DFT results

The (10-11) surface plane of Ga3IrSc3Si2 in P-62m, hexagonal (a half-occupied layer of Ga termination above Sc) was studied in r2SCAN meta-GGA, where its out-of-plane displacement of outer gallium atoms (positive away from the slab centre) equals -0.15 Å.
Within r2SCAN meta-GGA, the (110) surface plane of Cu4Sc3Zr in P4/mmm, tetragonal (Cu4Sc3Zr termination above Cu4Sc3Zr) is found to have an out-of-plane displacement of outer scandium atoms (positive away from the slab centre) of 0.09 Å, an out-of-plane displacement of outer zirconium atoms (positive away from the slab centre) of -0.08 Å and an out-of-plane displacement of outer copper atoms (positive away from the slab centre) of -0.26 Å.